r2SCAN predicts that NaGeBr3 (space group R3c) has an electronic permittivity by r2SCAN of 3.80.